Computed values

Bi1 Ga1 S2 Te1 (Imm2, No. 44) / WC (remark: doubtful: it includes the strain energy of another functional's geometry) / formation energy: -0.24 eV/atom
C1 O6 Si2 (C222, No. 21) / revPBE (remark: doubtful: it includes the strain energy of another functional's geometry) / formation energy: -1.91 eV/atom
Ca1 Sc1 Si1 (P4/nmm, No. 129) / MACE-MPA-0 (machine-learned potential) / formation energy: -0.51 eV/atom
CdPbS2 (P4/mmm) / PET-OMat-S (machine-learned potential) / formation energy: -0.46 eV/atom
Au4Cl3Br (P4/mmm) / SevenNet-0 (machine-learned potential) / formation energy: 0.17 eV/atom
SnGe3Si2N8 (Pm) / PBE+D3(BJ) / formation energy: -0.29 eV/atom
fluorite silica / LDA / formation energy: -2.13 eV/atom; vs experimental value: SiO2 (α-quartz, P3121): formation enthalpy = -911 kJ/mol (298 K)
Cu3 Ga3 Sn2 (P4mm, No. 99) / RPBE (remark: doubtful: it includes the strain energy of another functional's geometry) / formation energy: 0.13 eV/atom
Al1 O6 Sc3 (R-3, No. 148) / GGA-PBEsol (remark: doubtful: it includes the strain energy of another functional's geometry) / formation energy: -3.45 eV/atom
P1 Se1 (P-3m1, No. 164) / PBE+D3(BJ) / formation energy: 0.04 eV/atom
Zr4Al3C6 (P63/mmc) / r²SCAN (remark: doubtful: it includes the strain energy of another functional's geometry) / formation energy: -0.80 eV/atom
Al4 Cd1 O8 Zn1 (F-43m, No. 216) / WC / formation energy: -2.58 eV/atom
Ge2 Pb1 S3 (Immm, No. 71) / r²SCAN / formation energy: -0.28 eV/atom
1T-niobium diselenide / GGA-PBE (remark: doubtful: it includes the strain energy of another functional's geometry) / formation energy: -0.83 eV/atom
GaAlNP (P3m1) / PET-OMat-S (machine-learned potential) / formation energy: -0.41 eV/atom
SnNbS2Se2 (P3m1) / PBE+D3(BJ) / formation energy: -0.56 eV/atom
C2Ge3Si7 (Cm) / TPSS (remark: doubtful: it includes the strain energy of another functional's geometry) / formation energy: 0.46 eV/atom
PtS (P42/mmc) / WC / formation energy: -0.46 eV/atom; vs experimental value: formation enthalpy = -81.6 kJ/mol, or -0.423 eV/atom (cooperite)
orthorhombic-I zirconia / SevenNet-l3i5 (machine-learned potential) / formation energy: -3.34 eV/atom; vs experimental value: ZrO2 (α, monoclinic, P21/c): formation enthalpy = -263.04 kcal/mol (single crystal, 298.15 K)
GeSiO4 (P-421m) / GGA-PBEsol (remark: doubtful: it includes the strain energy of another functional's geometry) / formation energy: -2.22 eV/atom
Pt1 Si4 Ti3 (Pm, No. 6) / GGA-PBE (remark: doubtful: it includes the strain energy of another functional's geometry) / formation energy: -0.57 eV/atom
B2 Hf1 W1 (Amm2, No. 38) / LDA / formation energy: -0.72 eV/atom
Si2 Ti1 W1 (Pmm2, No. 25) / LDA / formation energy: -0.37 eV/atom
In1 Sb1 Te3 (Cc, No. 9) / MACE-MPA-0 (machine-learned potential) / formation energy: -0.16 eV/atom
Al2 B1 N4 Sc1 (P3m1, No. 156) / MACE-MPA-0 (machine-learned potential) / formation energy: -1.09 eV/atom
S8 Se2 Sn5 (P-3m1, No. 164), P-3m1 atomic arrangement with 10% mixed pairs / LDA / formation energy: -0.49 eV/atom
RbLiTa2O6 (P4/mmm) / RPBE (remark: doubtful: it includes the strain energy of another functional's geometry) / formation energy: -2.34 eV/atom
Co2 Pd1 Pt1 Si4 (Pm, No. 6) / MACE-MPA-0 (machine-learned potential) / formation energy: -0.55 eV/atom
Ge1 Pt2 Si1 (Pm, No. 6) / PET-MAD-S 1.6 (machine-learned potential) / formation energy: -0.58 eV/atom
Cd1 Hg1 Se2 (P3m1, No. 156) / PET-MAD-S 1.6 (machine-learned potential) / formation energy: -0.51 eV/atom
Hf1 O8 Si1 Ti2 (Pm, No. 6) / r²SCAN / formation energy: -3.30 eV/atom
Mo1 Si6 Ti1 V1 (P2, No. 3) / WC / formation energy: -0.59 eV/atom